Computed values

## orthorhombic AgSb2Sr (space group Pnma)
r²SCAN+rVV10 results
permittivity at 633 nm (ε1): 3.0
permittivity at 633 nm (ε2): 11

## monoclinic INiTh (space group C2/m)
r²SCAN+rVV10 results
permittivity at 633 nm (ε1): 8.2
permittivity at 633 nm (ε2): 6.7

## Sr2AuIn3 (space group Fmmm)
r2SCAN results
permittivity at 633 nm (ε1): -9.1
permittivity at 633 nm (ε2): 17

## rock-salt praseodymium bismuthide
r²SCAN+rVV10 results
permittivity at 633 nm (ε1): 9.0
permittivity at 633 nm (ε2): 12